DFT results

Cd4HgS5 (Cm), Cl substituting for S (site 3 of 5), 1 in 15 by PBE (remark: doubtful) -> net spin magnetisation per cell 0.451 μB, highest spin moment of any atom 0.029 μB